| crystal | symmetry | case | theory | result |
|---|---|---|---|---|
| Fe$_5$Ga(100) slab | #65 | slab thickness = 3.9 Å | HSE12 | work function 4.43 eV |
| La$_2$RuFeSi$_4$ | #38 | neutral Ru monovacancy, 32-atom supercell | PBEsol | mean outward shift of the defect site's first shell of neighbours -0.239 Å; largest shift of a host atom 0.310 Å |
| Pd$_5$Sn | #12 | - | PBEsol | elastic Debye temperature 275.8 K |
| Fr2AgAuCl6 | I4/mmm | (100) surface, 7.2 Å film | PBEsol | electron affinity 4.95 eV |